Relaxed structures from a DFT study of As on O's site at the threading edge (a-type) dislocation in ZnO (P63mc)

They can include metastable forms and reference structures, such as a clean host or a free molecule. Learned potentials proposed many of the starting structures, and made any amorphous part.

The defect in the dipole's cell (AsO339Zn340, charge +1), relaxed in r2SCAN:
680
Lattice="27.3351 0 0 1.646 28.0585 -0.0001 0 0 10.4225" pbc="T T T"
Zn 19.641 0.176 0.002
Zn 19.799 16.998 0.008
Zn 22.819 16.984 0.01
Zn 15.503 20.347 0.008
Zn 27.106 20.347 0.009
Zn 12.409 20.477 0
Zn 16.129 25.739 0.004
Zn 26.454 25.688 0.005
O 11.967 8.834 1.946
O 3.346 8.883 1.939
O 9.117 9.212 1.933
O 6.181 9.27 1.921
O 1.61 11.694 1.944
O 13.689 11.662 1.947
O 4.561 11.997 1.933
O 10.741 11.952 1.938
O 7.667 12.111 1.94
O 21.312 14.155 1.95
O 24.345 14.265 1.95
O 27.347 14.51 1.949
O 12.29 14.738 1.949
O 3.004 14.768 1.946
O 6.092 14.913 1.948
O 9.225 14.901 1.949
O 21.302 20.007 1.865
O 19.641 0.132 2.001
O 23.04 0.203 1.982
O 16.245 0.252 1.982
O 26.475 0.357 1.979
O 2.587 0.542 1.978
O 12.821 0.453 1.982
O 9.399 0.648 1.984
O 6.01 0.678 1.982
O 17.971 2.902 1.979
O 21.327 2.875 1.979
O 24.714 2.949 1.974
O 14.583 3.031 1.976
O 0.81 3.099 1.972
O 11.15 3.244 1.978
O 4.266 3.308 1.977
O 7.706 3.465 1.992
O 19.67 5.631 1.968
O 22.992 5.639 1.967
O 16.347 5.7 1.968
O 26.346 5.729 1.964
O 2.415 5.901 1.962
O 12.98 5.853 1.966
O 9.536 6.136 1.977
O 5.886 6.213 1.978
O 21.323 8.443 1.959
O 18.149 8.489 1.958
O 24.501 8.497 1.956
O 15.016 8.626 1.954
O 27.642 8.65 1.951
O 19.77 11.313 1.955
O 22.863 11.315 1.954
O 16.705 11.448 1.953
O 25.931 11.458 1.951
O 18.279 14.266 1.951
O 15.278 14.495 1.95
O 19.827 17.08 1.957
O 22.788 17.073 1.958
O 16.847 17.318 1.952
O 25.767 17.317 1.95
O 13.847 17.546 1.96
O 1.438 17.56 1.959
O 4.52 17.709 1.957
O 10.782 17.698 1.958
O 7.655 17.754 1.957
O 18.455 20.147 1.961
O 24.146 20.138 1.96
O 27.124 20.346 1.972
O 15.481 20.351 1.972
O 2.89 20.479 1.963
O 6.058 20.548 1.962
O 9.243 20.549 1.962
O 12.398 20.48 1.964
O 25.022 22.942 1.972
O 17.568 22.963 1.974
O 28.35 23.131 1.972
O 14.256 23.16 1.974
O 4.338 23.25 1.971
O 7.651 23.297 1.97
O 10.956 23.266 1.972
O 19.577 25.507 1.999
O 22.993 25.485 2.001
O 16.123 25.736 1.993
O 26.462 25.683 1.993
O 2.565 25.862 1.98
O 12.711 25.926 1.982
O 5.967 25.988 1.977
O 9.338 26.009 1.978
As 21.298 21.915 2.099
Zn 19.643 2.041 2.601
Zn 16.242 2.146 2.598
Zn 23.042 2.096 2.599
Zn 26.468 2.24 2.595
Zn 12.816 2.341 2.595
Zn 2.585 2.426 2.593
Zn 9.38 2.542 2.595
Zn 6.018 2.57 2.595
Zn 17.992 4.785 2.594
Zn 21.333 4.758 2.594
Zn 24.691 4.828 2.592
Zn 14.628 4.91 2.591
Zn 0.751 4.973 2.588
Zn 11.205 5.119 2.592
Zn 4.204 5.181 2.592
Zn 7.701 5.369 2.595
Zn 19.723 7.499 2.596
Zn 22.929 7.507 2.595
Zn 16.539 7.562 2.594
Zn 26.121 7.586 2.592
Zn 1.913 7.717 2.587
Zn 13.415 7.683 2.59
Zn 4.92 7.911 2.585
Zn 10.388 7.862 2.589
Zn 18.192 10.343 2.596
Zn 21.318 10.297 2.597
Zn 24.447 10.351 2.595
Zn 15.118 10.48 2.591
Zn 27.526 10.502 2.589
Zn 3.203 10.728 2.578
Zn 12.102 10.684 2.582
Zn 9.157 11.043 2.597
Zn 6.143 11.092 2.592
Zn 19.757 13.154 2.596
Zn 22.868 13.155 2.596
Zn 16.693 13.295 2.59
Zn 25.938 13.304 2.589
Zn 1.607 13.543 2.584
Zn 13.69 13.514 2.585
Zn 4.596 13.832 2.591
Zn 10.701 13.791 2.592
Zn 7.655 13.943 2.599
Zn 21.305 15.974 2.606
Zn 18.236 16.099 2.591
Zn 24.382 16.097 2.591
Zn 15.257 16.343 2.593
Zn 27.365 16.356 2.592
Zn 3.033 16.612 2.596
Zn 12.257 16.583 2.596
Zn 9.199 16.745 2.599
Zn 6.102 16.757 2.599
Zn 19.78 18.89 2.59
Zn 22.821 18.882 2.589
Zn 16.881 19.157 2.601
Zn 25.724 19.155 2.6
Zn 1.391 19.409 2.604
Zn 13.889 19.396 2.604
Zn 4.496 19.561 2.598
Zn 7.65 19.608 2.598
Zn 10.798 19.55 2.599
Zn 15.846 22.182 2.597
Zn 26.748 22.174 2.597
Zn 2.708 22.333 2.594
Zn 12.577 22.333 2.596
Zn 6.006 22.41 2.593
Zn 9.295 22.409 2.594
Zn 17.765 24.82 2.609
Zn 24.806 24.794 2.61
Zn 14.361 25.025 2.601
Zn 28.234 24.994 2.601
Zn 4.298 25.12 2.595
Zn 11.001 25.134 2.597
Zn 7.657 25.167 2.596
Zn 23.025 27.432 2.603
Zn 19.539 27.453 2.603
Zn 16.122 27.621 2.604
Zn 26.45 27.564 2.605
Zn 2.557 27.742 2.596
Zn 12.707 27.809 2.597
Zn 5.976 27.869 2.595
Zn 9.341 27.888 2.598
Zn 21.281 25.017 2.734
Zn 7.63 8.372 2.767
Zn 18.987 21.893 2.765
Zn 23.605 21.878 2.771
O 1.904 7.717 4.548
O 4.9 7.908 4.538
O 10.394 7.858 4.546
O 3.208 10.73 4.544
O 12.094 10.68 4.549
O 6.162 11.045 4.538
O 9.134 10.986 4.546
O 4.611 13.814 4.548
O 24.397 16.084 4.549
O 22.767 18.85 4.524
O 19.843 18.862 4.526
O 19.643 2.043 4.589
O 16.255 2.141 4.587
O 23.03 2.093 4.586
O 26.459 2.255 4.581
O 2.581 2.442 4.582
O 12.824 2.35 4.585
O 9.388 2.538 4.589
O 6.014 2.568 4.588
O 17.996 4.793 4.575
O 21.332 4.768 4.575
O 24.684 4.837 4.573
O 14.636 4.916 4.574
O 0.744 4.987 4.571
O 11.208 5.129 4.58
O 4.208 5.196 4.579
O 7.711 5.326 4.596
O 19.723 7.504 4.563
O 22.925 7.512 4.562
O 16.543 7.562 4.56
O 26.114 7.588 4.557
O 13.419 7.68 4.553
O 7.614 8.052 4.602
O 18.188 10.341 4.559
O 21.317 10.299 4.56
O 24.448 10.349 4.558
O 15.111 10.471 4.556
O 27.53 10.495 4.553
O 19.751 13.151 4.557
O 22.872 13.152 4.556
O 16.679 13.286 4.555
O 25.951 13.294 4.553
O 1.617 13.539 4.552
O 13.678 13.508 4.554
O 10.685 13.768 4.552
O 7.653 13.919 4.551
O 21.305 15.965 4.557
O 18.222 16.087 4.551
O 15.259 16.343 4.562
O 27.363 16.358 4.561
O 3.037 16.603 4.56
O 12.252 16.573 4.562
O 6.104 16.746 4.56
O 9.196 16.733 4.561
O 16.951 19.172 4.569
O 25.659 19.171 4.567
O 1.358 19.407 4.575
O 13.921 19.392 4.575
O 10.809 19.545 4.571
O 4.484 19.557 4.569
O 7.65 19.604 4.569
O 15.921 22.18 4.597
O 26.671 22.176 4.598
O 2.682 22.335 4.584
O 12.601 22.332 4.585
O 6 22.412 4.578
O 9.301 22.411 4.578
O 21.282 24.603 4.624
O 17.793 24.82 4.602
O 24.777 24.796 4.602
O 14.378 25.024 4.594
O 28.218 24.998 4.593
O 4.291 25.129 4.584
O 11.007 25.14 4.585
O 7.656 25.174 4.582
O 19.578 27.398 4.596
O 22.985 27.377 4.595
O 16.143 27.626 4.596
O 26.429 27.573 4.595
O 2.547 27.755 4.586
O 12.718 27.814 4.589
O 5.971 27.878 4.585
O 9.343 27.895 4.587
O 19.265 21.922 4.756
O 23.315 21.904 4.76
Zn 9.498 6.16 5.149
Zn 5.943 6.266 5.138
Zn 19.641 0.17 5.215
Zn 23.029 0.219 5.213
Zn 16.254 0.266 5.213
Zn 26.476 0.382 5.205
Zn 12.82 0.472 5.205
Zn 2.589 0.564 5.2
Zn 6.009 0.687 5.2
Zn 9.399 0.655 5.201
Zn 17.97 2.928 5.202
Zn 21.328 2.902 5.203
Zn 14.582 3.048 5.196
Zn 24.714 2.969 5.197
Zn 0.814 3.122 5.192
Zn 4.272 3.333 5.189
Zn 11.146 3.262 5.192
Zn 7.705 3.447 5.193
Zn 19.669 5.643 5.193
Zn 16.34 5.709 5.186
Zn 22.996 5.651 5.191
Zn 26.354 5.736 5.181
Zn 2.437 5.91 5.162
Zn 12.964 5.857 5.17
Zn 21.323 8.44 5.197
Zn 18.147 8.483 5.195
Zn 24.502 8.491 5.193
Zn 15.015 8.614 5.191
Zn 27.64 8.637 5.189
Zn 11.972 8.825 5.187
Zn 3.332 8.879 5.184
Zn 6.184 9.232 5.193
Zn 9.092 9.162 5.203
Zn 19.765 11.299 5.202
Zn 22.869 11.3 5.201
Zn 16.693 11.432 5.197
Zn 25.942 11.441 5.195
Zn 13.68 11.65 5.19
Zn 1.615 11.683 5.189
Zn 10.724 11.927 5.19
Zn 4.573 11.977 5.187
Zn 7.666 12.092 5.199
Zn 21.312 14.12 5.21
Zn 18.258 14.238 5.201
Zn 24.367 14.235 5.201
Zn 15.26 14.483 5.195
Zn 27.364 14.499 5.194
Zn 12.272 14.721 5.196
Zn 3.02 14.754 5.195
Zn 6.097 14.903 5.2
Zn 9.218 14.89 5.2
Zn 19.794 17.01 5.198
Zn 22.823 17.001 5.196
Zn 16.833 17.317 5.21
Zn 25.782 17.317 5.21
Zn 13.834 17.534 5.207
Zn 1.45 17.55 5.207
Zn 4.526 17.703 5.206
Zn 10.774 17.691 5.207
Zn 7.654 17.75 5.206
Zn 18.506 20.137 5.243
Zn 24.1 20.126 5.244
Zn 15.507 20.342 5.219
Zn 27.099 20.341 5.219
Zn 2.88 20.477 5.213
Zn 6.055 20.55 5.209
Zn 9.245 20.549 5.209
Zn 12.408 20.475 5.214
Zn 21.28 22.662 5.168
Zn 28.32 23.131 5.224
Zn 14.286 23.155 5.222
Zn 4.329 23.259 5.209
Zn 7.651 23.305 5.206
Zn 10.965 23.271 5.209
Zn 19.543 25.519 5.247
Zn 23.029 25.498 5.246
Zn 16.118 25.749 5.218
Zn 26.466 25.699 5.219
Zn 2.565 25.879 5.208
Zn 12.711 25.935 5.208
Zn 5.966 26.002 5.204
Zn 9.338 26.02 5.204
Zn 24.955 22.949 5.294
Zn 17.628 22.971 5.289
Zn 21.309 19.639 5.452
O 9.117 9.212 7.144
O 6.181 9.27 7.133
O 4.561 11.998 7.144
O 10.741 11.953 7.15
O 19.816 17.04 7.149
O 22.803 17.025 7.146
O 16.264 0.24 7.203
O 19.641 0.15 7.204
O 23.021 0.191 7.202
O 26.466 0.347 7.193
O 12.83 0.444 7.196
O 2.583 0.535 7.19
O 9.403 0.642 7.196
O 6.01 0.673 7.194
O 17.971 2.907 7.19
O 21.327 2.88 7.19
O 24.71 2.944 7.186
O 14.587 3.026 7.188
O 0.807 3.094 7.184
O 11.153 3.239 7.191
O 4.265 3.304 7.189
O 7.707 3.462 7.204
O 19.67 5.632 7.18
O 22.993 5.639 7.178
O 16.345 5.701 7.178
O 26.345 5.726 7.175
O 12.981 5.85 7.178
O 2.414 5.899 7.173
O 9.537 6.134 7.189
O 5.885 6.211 7.19
O 21.323 8.442 7.17
O 18.148 8.488 7.169
O 24.503 8.495 7.167
O 15.015 8.625 7.165
O 27.643 8.648 7.162
O 11.967 8.834 7.157
O 3.346 8.883 7.151
O 19.769 11.308 7.165
O 22.866 11.309 7.165
O 16.702 11.446 7.163
O 25.934 11.454 7.162
O 1.61 11.695 7.156
O 13.689 11.665 7.159
O 7.667 12.112 7.151
O 21.312 14.137 7.164
O 18.274 14.257 7.161
O 24.353 14.252 7.16
O 15.279 14.502 7.163
O 27.346 14.516 7.162
O 12.29 14.741 7.16
O 3.004 14.771 7.158
O 6.092 14.915 7.16
O 9.226 14.903 7.161
O 16.855 17.336 7.175
O 25.762 17.334 7.174
O 1.435 17.565 7.17
O 13.851 17.551 7.171
O 4.518 17.711 7.169
O 10.784 17.7 7.17
O 7.655 17.756 7.169
O 18.523 20.15 7.185
O 24.089 20.136 7.184
O 27.094 20.347 7.178
O 15.515 20.352 7.18
O 2.876 20.478 7.176
O 6.054 20.548 7.174
O 9.248 20.548 7.175
O 12.414 20.478 7.178
O 21.284 22.712 7.175
O 14.311 23.139 7.201
O 28.293 23.109 7.201
O 4.321 23.243 7.186
O 7.652 23.293 7.184
O 10.973 23.259 7.187
O 19.58 25.507 7.225
O 22.993 25.487 7.224
O 16.142 25.718 7.206
O 26.441 25.662 7.206
O 2.553 25.85 7.193
O 12.722 25.915 7.195
O 5.963 25.982 7.189
O 9.341 26.004 7.19
O 21.316 19.95 7.279
O 17.698 22.937 7.251
O 24.881 22.91 7.256
Zn 23.149 21.847 7.69
Zn 19.42 21.877 7.692
Zn 19.643 2.043 7.812
Zn 16.249 2.135 7.808
Zn 23.035 2.084 7.809
Zn 26.464 2.233 7.806
Zn 12.819 2.334 7.806
Zn 2.583 2.421 7.804
Zn 9.382 2.538 7.806
Zn 6.018 2.567 7.806
Zn 17.991 4.787 7.806
Zn 21.334 4.76 7.806
Zn 24.69 4.823 7.803
Zn 14.63 4.905 7.802
Zn 0.75 4.969 7.799
Zn 11.206 5.115 7.803
Zn 4.204 5.178 7.804
Zn 7.702 5.367 7.806
Zn 19.722 7.499 7.807
Zn 22.93 7.506 7.806
Zn 16.538 7.561 7.805
Zn 26.122 7.583 7.803
Zn 1.914 7.715 7.799
Zn 13.415 7.681 7.801
Zn 4.921 7.91 7.796
Zn 10.388 7.861 7.8
Zn 18.189 10.341 7.807
Zn 21.318 10.296 7.808
Zn 24.449 10.348 7.806
Zn 15.115 10.479 7.802
Zn 27.529 10.499 7.8
Zn 3.204 10.729 7.79
Zn 12.102 10.685 7.793
Zn 9.158 11.043 7.808
Zn 6.143 11.093 7.803
Zn 19.752 13.148 7.808
Zn 22.872 13.149 7.808
Zn 16.687 13.292 7.802
Zn 25.945 13.299 7.801
Zn 1.607 13.547 7.795
Zn 13.69 13.518 7.796
Zn 4.596 13.834 7.803
Zn 10.702 13.793 7.803
Zn 7.655 13.945 7.81
Zn 21.306 15.961 7.807
Zn 18.23 16.09 7.805
Zn 24.392 16.083 7.804
Zn 15.264 16.353 7.805
Zn 27.361 16.365 7.804
Zn 3.03 16.616 7.807
Zn 12.262 16.588 7.807
Zn 9.201 16.747 7.811
Zn 6.101 16.759 7.81
Zn 19.811 18.844 7.829
Zn 22.808 18.824 7.827
Zn 16.937 19.188 7.824
Zn 25.677 19.182 7.824
Zn 1.364 19.417 7.811
Zn 13.918 19.404 7.811
Zn 4.486 19.565 7.809
Zn 7.65 19.611 7.809
Zn 10.808 19.554 7.81
Zn 15.948 22.172 7.813
Zn 26.642 22.162 7.812
Zn 2.676 22.333 7.803
Zn 12.608 22.332 7.804
Zn 5.999 22.41 7.804
Zn 9.302 22.41 7.805
Zn 21.282 24.603 7.765
Zn 17.798 24.807 7.836
Zn 24.77 24.779 7.838
Zn 14.377 25.013 7.812
Zn 28.217 24.981 7.812
Zn 4.292 25.116 7.807
Zn 11.007 25.13 7.809
Zn 7.657 25.164 7.807
Zn 19.576 27.411 7.823
Zn 22.987 27.389 7.823
Zn 26.433 27.549 7.812
Zn 16.138 27.608 7.811
Zn 2.55 27.732 7.807
Zn 12.713 27.801 7.808
Zn 5.974 27.865 7.806
Zn 9.343 27.884 7.809
Zn 7.63 8.373 7.979
O 4.9 7.908 9.749
O 6.162 11.044 9.749
O 19.351 21.895 9.707
O 23.22 21.869 9.707
O 19.643 2.048 9.803
O 16.253 2.143 9.798
O 23.032 2.095 9.797
O 12.823 2.348 9.796
O 26.459 2.253 9.792
O 2.581 2.441 9.793
O 9.388 2.538 9.8
O 6.014 2.568 9.799
O 17.995 4.795 9.787
O 21.333 4.769 9.787
O 24.685 4.838 9.784
O 14.635 4.917 9.785
O 0.745 4.986 9.782
O 11.208 5.128 9.791
O 4.208 5.196 9.79
O 7.711 5.325 9.807
O 19.723 7.504 9.775
O 22.926 7.513 9.774
O 16.542 7.563 9.771
O 26.114 7.588 9.768
O 1.905 7.717 9.759
O 13.419 7.68 9.764
O 10.394 7.858 9.757
O 7.614 8.052 9.813
O 18.187 10.34 9.771
O 21.317 10.298 9.772
O 24.449 10.349 9.769
O 15.11 10.471 9.767
O 27.531 10.494 9.764
O 3.208 10.73 9.755
O 12.094 10.68 9.76
O 9.134 10.986 9.757
O 19.749 13.149 9.77
O 22.874 13.15 9.769
O 16.678 13.285 9.767
O 25.953 13.293 9.765
O 1.617 13.54 9.763
O 13.678 13.509 9.765
O 4.611 13.814 9.76
O 10.685 13.768 9.763
O 7.653 13.919 9.762
O 21.305 15.964 9.765
O 18.227 16.085 9.766
O 24.394 16.08 9.765
O 15.263 16.346 9.773
O 27.36 16.361 9.772
O 3.036 16.604 9.772
O 12.254 16.574 9.773
O 6.104 16.747 9.771
O 9.197 16.734 9.772
O 19.797 18.84 9.781
O 22.82 18.821 9.778
O 16.953 19.189 9.792
O 25.659 19.187 9.792
O 1.359 19.408 9.784
O 13.922 19.393 9.784
O 10.809 19.545 9.781
O 4.484 19.558 9.78
O 7.65 19.604 9.779
O 15.944 22.177 9.813
O 26.647 22.171 9.812
O 2.676 22.336 9.792
O 12.608 22.333 9.793
O 5.998 22.413 9.787
O 9.303 22.412 9.788
O 21.282 24.583 9.799
O 17.813 24.816 9.836
O 24.756 24.791 9.837
O 14.383 25.026 9.803
O 28.211 24.999 9.803
O 4.289 25.129 9.794
O 11.009 25.14 9.796
O 7.656 25.175 9.793
O 19.58 27.404 9.823
O 22.983 27.384 9.823
O 16.142 27.618 9.804
O 26.428 27.564 9.802
O 2.546 27.754 9.796
O 12.718 27.812 9.799
O 5.971 27.878 9.795
O 9.344 27.895 9.797
Zn 21.281 22.665 10.216
Zn 5.943 6.266 10.349
Zn 23.032 0.217 10.409
Zn 16.251 0.264 10.409
Zn 26.473 0.377 10.412
Zn 12.822 0.468 10.412
Zn 2.588 0.563 10.41
Zn 6.009 0.686 10.411
Zn 9.399 0.654 10.411
Zn 17.967 2.929 10.412
Zn 21.331 2.903 10.412
Zn 14.581 3.049 10.405
Zn 24.715 2.969 10.406
Zn 0.813 3.12 10.402
Zn 4.272 3.332 10.4
Zn 11.146 3.261 10.402
Zn 7.705 3.446 10.404
Zn 19.669 5.643 10.404
Zn 16.338 5.709 10.397
Zn 22.997 5.651 10.402
Zn 26.355 5.736 10.391
Zn 2.437 5.909 10.373
Zn 12.963 5.858 10.381
Zn 9.498 6.16 10.36
Zn 21.323 8.439 10.408
Zn 18.147 8.483 10.407
Zn 24.503 8.49 10.405
Zn 15.014 8.614 10.402
Zn 27.64 8.637 10.4
Zn 11.972 8.826 10.398
Zn 3.332 8.879 10.394
Zn 6.183 9.232 10.404
Zn 9.092 9.162 10.414
Zn 19.764 11.297 10.414
Zn 22.869 11.297 10.413
Zn 16.692 11.431 10.408
Zn 25.943 11.44 10.408
Zn 1.615 11.684 10.399
Zn 13.68 11.651 10.401
Zn 10.724 11.927 10.401
Zn 4.573 11.977 10.398
Zn 7.666 12.093 10.409
Zn 21.312 14.118 10.417
Zn 18.256 14.236 10.413
Zn 24.37 14.231 10.413
Zn 15.26 14.487 10.404
Zn 27.363 14.502 10.403
Zn 12.272 14.722 10.407
Zn 3.02 14.754 10.406
Zn 6.097 14.903 10.41
Zn 9.218 14.89 10.411
Zn 16.84 17.328 10.407
Zn 25.775 17.327 10.407
Zn 13.836 17.535 10.417
Zn 1.449 17.552 10.417
Zn 4.525 17.704 10.416
Zn 10.775 17.692 10.417
Zn 7.654 17.751 10.416
Zn 21.316 19.788 10.356
Zn 18.512 20.2 10.409
Zn 24.096 20.189 10.408
Zn 2.88 20.48 10.421
Zn 9.245 20.55 10.419
Zn 6.055 20.551 10.418
Zn 17.717 22.925 10.389
Zn 24.863 22.901 10.388
Zn 28.303 23.128 10.415
Zn 14.301 23.153 10.416
Zn 4.324 23.258 10.415
Zn 7.651 23.305 10.414
Zn 10.97 23.27 10.416
Zn 19.589 25.506 10.402
Zn 22.982 25.487 10.404
Zn 2.561 25.877 10.418
Zn 12.715 25.933 10.418
Zn 5.965 26.001 10.414
Zn 9.339 26.019 10.415
